Calculated properties

As2 Ga3 Sb1 (space group P3m1) / GGA-PBEsol / volume 25 Å³ per atom